rhombohedral ordered PdSe₀.₇₅S₁.₂₅ (space group R3) ((0001) plane strained biaxially by +0.8%) was studied in MS2, where its density of states within about 0.4 eV of the Fermi level equals 0.586 states/eV per atom.
orthorhombic TiNb (space group Cmmm) was studied in LDA, where its density of states within about 0.2 eV of the Fermi level equals 1.732 states/eV per atom and its mean Fermi velocity equals 3.594 10⁵ m/s.
rhombohedral Hf₂Zr₂C₃N (space group R3m) (under uniaxial strain of +1% in the [0001] direction) was studied in LDA, where its density of states within about 0.2 eV of the Fermi level equals 0.165 states/eV per atom, its energy relative to the unstrained cell equals 1.704 meV/atom and its uniaxial stress, positive in tension equals 4.440 GPa.
Within PBEsol, orthorhombic HfWTi₂O₈ (space group Cmm2) is found to have a lattice constant a of 6.595 Å, a lattice constant b of 6.706 Å, a lattice constant c of 6.041 Å, a density of 7.285 g/cm³ and a mean distance to the nearest neighbour of 1.962 Å.